At the r²SCAN level, the (10-12) surface of Sc5Sn3 (space group P63/mcm) shows a surface energy of 1.18 J/m2.